Simulation summary

According to GGA-PBEsol, NaTiFeBiO₆ [R3, rhombohedral] (remark: doubtful: the cell and its end members may not have kept one structure) has an energy of mixing from NaFe2BiO6 and NaTi2BiO6 in the R3 structure of 19.16 meV/atom.